First-principles data

* Cl3IPu2 in C2/m: r²SCAN+U net magnetic moment 2.00 μB per atom
* Ba2CuLa4O10Pt in Cmmm: r²SCAN net magnetic moment 0.06 μB per atom
* FeO13Te6 in P-1: r²SCAN+U net magnetic moment 0.00 μB per atom
* Br8H2OsTl in C2/m: r²SCAN+rVV10 net magnetic moment 0.00 μB per atom
* Fe2P2Y in I4/mmm: r²SCAN net magnetic moment 0.00 μB per atom
* V5CrGa2 in I4/mmm: r²SCAN net magnetic moment 0.00 μB per atom
* Cu2NiPS4 in I-4: r²SCAN net magnetic moment 0.00 μB per atom
* F7MnY in P21/c: r²SCAN+U net magnetic moment 0.00 μB per atom
* Br6NpRbTl in P-31c: r²SCAN+rVV10 net magnetic moment 0.33 μB per atom
* Cs3CrO4 in C2: r²SCAN+U net magnetic moment 0.12 μB per atom
* CuFe3O12Sr4 in Im-3m: r²SCAN+U net magnetic moment 0.50 μB per atom
* GdLa15O24 in C2: r²SCAN net magnetic moment 0.17 μB per atom